{"formula": "InGaZnO4 (amorphous, low density, 5.24 g/cm³)", "case": "H atom (neighbours In at 1.75 Å (which has 3 O); nearest O at 2.97 and 2.97 Å) at an O vacancy holding one H (charge 0; as H on metal; the missing O was bonded to 2 In and 2 Zn; nearest metals In at 2.1 Å, Zn at 2.4 Å, In at 2.4 Å, Zn at 2.6 Å and Ga at 4.1 Å)", "xc": "HSE06 on r2SCAN geometries", "remark": "not checked against measurements; a learned potential made the glass; this form is never the stable one in HSE06", "isotropic ¹H hyperfine coupling [MHz]": 12.6, "principal ¹H hyperfine value (smallest in size) [MHz]": 6.3, "principal ¹H hyperfine value (middle in size) [MHz]": 6.9, "principal ¹H hyperfine value (largest in size) [MHz]": 24.5}